At the PBEsol ΔSCF on r2SCAN geometries level, the vacancy–zirconium complex (VN–ZrAl) in wurtzite aluminium nitride [P6<sub>3</sub>mc] (charge -2, atom: Zr with 4 N at 2.16 to 2.89 Å and 3 Al at 2.70 to 2.78 Å, part of the defect) (remark: such values missed their lab check, which had only other elements) shows a Zr 3d core-level shift with respect to Zr_Al in the +1 charge state of -3.78 eV.
According to PBEsol ΔSCF on r2SCAN geometries, the yttrium–nitrogen complex (YHf–NO) in ordered Hf<sub>0.5</sub>Zr<sub>0.5</sub>O<sub>2</sub> [Pc] (polar orthorhombic phase, Hf and Zr in alternate (001) planes, charge +2, on the O site with 2 Zr at 2.04 to 2.16 Å and 1 Hf at 2.13 Å, atom: Zr with 6 O at 2.09 to 2.24 Å and 1 N at 2.28 Å, 2.2 Å from the defect) (remark: such values missed their lab check, which had only other elements) has a Zr 3d core-level shift (CLS) referenced to the ideal bulk crystal of 0.16 eV.